Simulation summary

[r²SCAN] copper cadmium aluminum telluride (CuCdAlTe3) (space group Cm): crystallographic density D_x = 5.44 g cm⁻³, energy relative to the most stable decomposition products = 17 meV/atom, cohesive energy = 3.02 eV atom⁻¹
[PBEsol] BaPd2Sn (space group Pmmn): crystallographic density D_x = 7.77 g cm⁻³, energy relative to the most stable decomposition products = -10 meV/atom, D(E_F) = 0.63 per eV per atom
[r²SCAN] calcium aluminum germanide (Ca2AlGe) (space group Amm2): crystallographic density D_x = 2.83 g cm⁻³, energy relative to the most stable decomposition products = 32 meV/atom, cohesive energy = 3.48 eV atom⁻¹, D(E_F) = 0.28 per eV per atom
[r²SCAN+U] calcium magnesium manganese oxide (CaMg6MnO8) (space group P4/mmm): crystallographic density D_x = 3.74 g cm⁻³, energy relative to the most stable decomposition products = 94 meV/atom
[r²SCAN] SrGe2 (space group I41/amd), no spin: crystallographic density D_x = 5.07 g cm⁻³, cohesive energy = 3.72 eV atom⁻¹, D(E_F) = 0.363 per eV per atom
[r²SCAN] Ba2La2O5 (space group Pbam): crystallographic density D_x = 5.76 g cm⁻³, energy relative to the most stable decomposition products = 58 meV/atom, cohesive energy = 6.13 eV atom⁻¹
[r²SCAN+rVV10] Ba2YGaTe5 (space group Cmc21): crystallographic density D_x = 5.58 g cm⁻³, energy relative to the most stable decomposition products = 0 meV/atom, cohesive energy = 4.26 eV atom⁻¹
[r²SCAN+rVV10] ordered ZnSe0.75S0.25 (space group R3m): crystallographic density D_x = 5.09 g cm⁻³, energy relative to the most stable decomposition products = 9 meV/atom, cohesive energy = 3.09 eV atom⁻¹